tetragonal Ca$_5$GeSi$_2$ (space group I4/mcm, No. 140)
functional: DFT-PBEsol
net spin moment: 0.0 μB per atom

monoclinic BiGaSe$_3$ (bismuth gallium selenide) (space group P2$_1$/m, No. 11)
functional: DFT-r2SCAN
net spin moment: 0.0 μB per atom

Sr3TaSb3O (space group Pnma)
functional: strained cells' stresses (r2SCAN+rVV10)
longitudinal elastic constant supplied to AMSET: 58 GPa

Cr3B4 (space group Immm), start: r²SCAN
functional: G0W0 from r2SCAN
τ$_e$ at 2 eV (G₀W₀): 2.9 fs
G₀W₀ IMFP for 2 eV electrons: 1.0 nm
G0W0 quasiparticle lifetime of holes 2 eV below the Fermi level: 4.3 fs
inelastic scattering length of holes at 2 eV in the G0W0 approximation: 1.6 nm
G₀W₀ IMFP for 5 eV electrons: 0.5 nm

triclinic B$_4$Bi$_2$Cu$_5$O$_{14}$ (space group P$\bar{1}$, No. 2)
functional: Boltzmann equation in r2SCAN+U
relative contribution of phonon coherences to the lattice thermal conductivity at 300 K (BTE, r2SCAN+U): 22.23 %
mean phonon Γ/ω (r2SCAN+U, 300 K): 3.6 %

cubic Ba$_5$Ir$_6$O$_{18}$ (barium iridium oxide) (space group Im$\bar{3}$, No. 204)
functional: DFT-r2SCAN
chroma: 13
CIELAB lightness: 48
a* value: 13
b*: -1
minimum plasma frequency over polarization directions: 0.54 eV
second-largest principal plasma energy ħω_p as a fraction of the largest: 0.70

monoclinic LaMnNbO$_6$Sr (space group P2$_1$, No. 4)
functional: DFT-r2SCAN
remark: without LO-TO splitting
highest-frequency Γ mode without LO–TO splitting: 725 cm-1

orthorhombic SeSi$_2$ (space group Cmcm, No. 63)
functional: Slack's formula on r2SCAN's elastic constants
Slack-model lattice thermal conductivity κ$_L$ at 300 K: 4.1 W/(m K)